DFT results

amorphous oxide with a metal composition of In:Ga:Zn = 1:3:2, O atom (neighbours Ga at 1.85 Å (which has 5 O), Zn at 1.92 Å (4 O), Zn at 1.94 Å (4 O)), defect-free, quenched sample 3, 1 eV broadening, energy scale calibrated to ZnO's measured peak by r²SCAN with half a core hole (remark: such values missed their lab check; a learned potential made the glass) → onset of the O K-edge absorption (where the cross-section reaches 0.25 Mb) 532.19 eV, centroid of the O K-edge absorption (over 528 to 548 eV) 539.02 eV, peak energy of the O K-edge absorption (1st of 3 peaks) 535.3 eV, peak energy of the O K-edge absorption (2nd of 3 peaks) 542.5 eV, peak energy of the O K-edge absorption (3rd of 3 peaks) 545.0 eV
a-Ga2O3, Ga atom (bonded to 5 O; 2.70 Å from the defect) at an O vacancy (charge +2; the missing O was bonded to 3 Ga; nearest metals Ga at 2.0 Å, Ga at 2.1 Å, Ga at 2.7 Å, Ga at 3.0 Å and Ga at 3.0 Å) by HSE06 on r²SCAN geometries (remark: such values missed their lab check; a learned potential made the glass) → quadrupole coupling C_Q of ⁷¹Ga -27.4 MHz
Cu(111) (clean surface), ordered monolayer of the sulfonic acid C10H5F17O3S (R-SO3H → RSO3* + ½ H2, R = 1H,1H,2H,2H-perfluorodecyl) by rev-vdW-DF2 (remark: not checked against measurements; a small difference, which magnifies errors) → reaction energy per added molecule (on going from 2.60 to 3.04 per nm², negative if favourable) -2.0 eV, reaction energy per added molecule (on going from 3.04 to 3.64 per nm², negative if favourable) -2.2 eV
atomic zinc overlayer on the molybdenum (110) surface, 1.12 nm² cell by r²SCAN+rVV10//rev-vdW-DF2 (remark: not checked against measurements) → mean adsorption energy per adsorbate (negative if bound) (0.9 per nm²) -1.90 eV, mean adsorption energy per adsorbate (negative if bound) (14.3 per nm²) -2.44 eV, mean adsorption energy per adsorbate (negative if bound) (18.7 per nm²) -2.17 eV
gaseous Zr(NEt2), name: (diethylamido)zirconium by ωB97M-V//ωB97X-D3(BJ) (remark: a ground state's spin is unsure) → Zr 5s share of the orbital emptied by vertical ionization 86 %, Zr 4d share of the orbital emptied by vertical ionization 9 %, root-mean-square radius of the orbital emptied by vertical ionization 2.1 Å
alpha-Al2O3 (R-3c), B on Al's site by r²SCAN with HSE06 band edges + a polaron self-interaction correction → zero phonon line (electron capture at charge +1) 6.24 eV, relaxation energy (electron capture at charge +1) 1.40 eV, mean phonon energy (electron capture at charge +1) 79 meV, lower bound on the Huang Rhys factor (electron capture at charge +1) 17.7, classical barrier to nonradiative capture (electron capture at charge +1) 4.21 eV, emission width at 300 K (electron capture at charge +1) 0.82 eV
*SiCl3F → *SiCl2F + *Cl on TaSi2(10-12) (Si-terminated) by harmonic transition-state theory on RPBE//rev-vdW-DF2 → log10 of the backward rate constant in s⁻¹ (300 °C, per site at unit coverages) 1.2, log10 of the reaction probability per collision from the gas (300 °C) -12.8
the reaction MoBr4* + Si* → MoBr3* + SiBr* on Si-terminated tetragonal MoSi2(112) by RPBE//rev-vdW-DF2 (remark: this method puts whole depositions too far uphill; the surface itself rearranges) → reaction energy (each species adsorbed separately) -1.60 eV
amorphous In-Ga-Zn oxide (In:Ga:Zn = 4:1:1), O atom (bonded to 1 Ga and 3 Zn; 2.95 Å from the defect) at an O vacancy (charge 0; the missing O was bonded to 1 In, 1 Ga and 2 Zn; nearest metals Ga at 1.6 Å, In at 1.7 Å, Zn at 2.4 Å, Zn at 2.5 Å and Zn at 3.5 Å) by HSE06 on r²SCAN geometries (remark: such values missed their lab check; a learned potential made the glass; the sign means little, as η is near 1) → quadrupole coupling C_Q of ¹⁷O 1.83 MHz
gas-phase ion-pair dissociation e⁻ + CHBr2 → CBr2⁺ + H⁻ + e⁻ by CCSD(T)//ωB97X-D3(BJ) (remark: not checked against measurements) → thermochemical threshold energy at 0 K 11.79 eV
pristine bixbyite In2O3(111) surface, ligand transfer O* + NbCl5 → O-NbCl4* + Cl*, which hands Cl to a top In atom (originally bonded to 5 O), 1.78 nm² cell by HSE06-D3(BJ)//r²SCAN+rVV10 (remark: not checked against measurements; a higher saddle may lie on the way) → activation barrier (from the adsorbed state) 0.98 eV, transition-state energy (relative to the separated reactants) -2.14 eV
gas-phase dissociative ionization e⁻ + As(tBu)Cl2 → As(tBu)Cl + Cl⁺ + 2 e⁻ by r²SCAN-D4//ωB97X-D3(BJ) (remark: not checked against measurements) → thermochemical threshold energy at 0 K 16.37 eV